Simulation summary

We ran MS2 on RuNi2Ge [Fm-3m] (remark: doubtful) and found that its spin polarisation near the Fermi level is -37.26 % and its largest spin moment on one atom is 0.534 μB.